Simulation summary

Q: What does DFT-HSE06 give for neutral Kᵢ in rubidium potassium yttrium fluoride Rb₂KYF₆ (space group #14) (supercell size: 40 atoms) (remark: doubtful)?
A: The net μ_spin per cell is 0.000 Bohr magnetons and the maximum spin magnetic moment on a single atom is 0.000 Bohr magnetons.

Q: What does DFT-r2SCAN give for the aluminum indium gallium telluride AlInGaTe₃ (space group #12)?
A: The E_form is -0.3 eV per atom.